Simulation summary

1. Cs2MnF4 in I4/mmm, neutral Mn vacancy, Mn-rich: r2SCAN+U E_f 4.5 eV
2. cubic Bi3ScO6 in Ia-3, no. 206: DD-r2SCANH with spin-orbit coupling offset of the lowest direct gap above the band gap computed with DD-r²SCANH 0.08 eV
3. cubic Ru16Si15Sb in Fm-3m, no. 225: r²SCAN net spin moment 0.0 μ_B/atom
4. cubic PdAs2 in Pa-3, no. 205: r²SCAN shear elastic modulus 64 GPa, E-modulus 163 GPa
5. orthorhombic LaGaSe2 in Pmc21, no. 26: HSE06+D3 computed minimum direct band gap 1.55 eV, computed electronic band gap Eg with SOC included 0.76 eV, ρ 6.49 g/cm^3, ΔE vs. competing phases -1 meV atom⁻¹
6. orthorhombic Rh5Sn3(201) slab in Pbam, no. 55: r²SCAN non-dissociative H2O adsorption energy with the r2SCAN functional -0.52 eV
7. monoclinic Cu2ZnGeTe3S in Cm, no. 8: r2SCAN+rVV10 formation energy per atom -0.3 eV/atom
8. rhombohedral ScInTe3(11-20) slab in R3m, no. 160: the study of adsorption in HSE06+D4 (starting from r2SCAN+rVV10's structures) E_ads(O) from HSE06+D4 0.12 eV, E_ads(S) from HSE06+D4 -0.72 eV, difference in adsorption energies ΔE_ads(O) − ΔE_ads(S) from D4-corrected HSE06 0.843 eV